DFT results

With HSE06 hybrid DFT, we obtain for interstitial F in amorphous In-Ga oxide (In:Ga = 1:2) (mean over 3 sites with 2 Ga around the defect's anion) (remark: a learned potential made the glass; not checked against measurements; a lower hop is often missed; one hop doesn't show how mobile it is) a lowest single-hop barrier (charge -1, F moves to another place) of 0.76 eV.